crystal & case & functional & remark & result \\
\hline
rhenium at the Σ5 (001) twist grain boundary in body-centered cubic molybdenum & one impurity atom per 0.99 nm² & DFT-r2SCAN & not checked against measurements & free-surface segregation energy, ΔE$_{seg}$^FS, relative to substitutional solute in bulk Mo, with the solute where cleavage leaves it (negative = segregation favored) -0.01 eV \\
F at the Mo/TiN coincidence phase boundary, (110) plane of Mo against the N-terminated (111) plane of TiN & areal solute density 1/0.98 nm⁻², commensurate 14:13 surface cells, θ = 0.8°, ε(TiN) = 0.2%, -2.7% & DFT-r2SCAN & not checked against measurements; an idealized interface, with no sites tried inside the TiN; the fracture surfaces are metastable & free-surface segregation energy in molybdenum, solute on the Mo fracture surface, referenced to a bulk substitutional site (negative if bound) -5.87 eV \\
Re at the coincidence interface of Mo(110) with bcc Ta(110) & one solute atom per 0.63 nm², matched at 9:8 surface cells, rotated by 19.5°, Ta strained by 1.1% and 1.1% & DFT-r2SCAN & not checked against measurements; an idealized interface, with no sites tried inside the Ta; an atom of the conductor has entered the other material & surface segregation energy of the solute at the Ta fracture surface relative to a substitutional site in bulk Mo (negative = favorable) -0.26 eV \\
titanium at the coincidence-lattice interface of molybdenum (110) with the tantalum-terminated (0001) face of WC-type TaN & areal solute density 1/1.05 nm⁻², commensurate 15:14 surface cells, θ = 0.4°, ε(TaN) = 1.4%, -0.7% & DFT-r2SCAN & not checked against measurements; an idealized interface, with no sites tried inside the TaN; the host has moments that may be an artifact & free-surface segregation energy in molybdenum, solute on the Mo fracture surface, referenced to a bulk substitutional site (negative if bound) -0.10 eV \\
Re segregated to the coincidence interface between Mo(110) and Si-terminated 3C-SiC(111) & areal solute density 1/0.84 nm⁻², commensurate 6:5 surface cells, θ = 19.5°, ε(SiC) = 2.3%, 0.2% & DFT-r2SCAN & not checked against measurements; an idealized interface, with no sites tried inside the SiC; includes a transfer of charge that parted faces wouldn't have & solute free-surface segregation energy, SiC fracture surface vs bulk Mo substitutional site (negative if favourable) 1.83 eV \\
Ru segregant at the Al-terminated Mo(110)/α-Al$_{2}$O$_{3}$(0001) coincidence interface & areal solute density 1/0.77 nm⁻², commensurate 11:4 surface cells, θ = 7.1°, ε(Al$_{2}$O$_{3}$) = 2.4%, -3.9% & DFT-r2SCAN & not checked against measurements; an idealized interface, with no sites tried inside the Al2O3; the cell's two interfaces act on each other across the thin layer & free-surface segregation energy in molybdenum, solute on the Mo fracture surface, referenced to a bulk substitutional site (negative if bound) -1.17 eV \\
Sn segregant at the O-terminated Mo(110)/SiO$_{2}$(0001) coincidence interface (SiO$_{2}$ as α-quartz) & areal solute density 1/1.19 nm⁻², commensurate 17:6 surface cells, θ = 4.7°, ε(SiO$_{2}$) = -0.9%, -4.3% & DFT-r2SCAN & not checked against measurements; an idealized interface, with no sites tried inside the SiO2; the partner has distorted; the conductor would break within itself first; the fracture surfaces are metastable; the bare oxygen-rich face may have a lower form & free-surface segregation energy in molybdenum, solute on the Mo fracture surface, referenced to a bulk substitutional site (negative if bound) -3.96 eV \\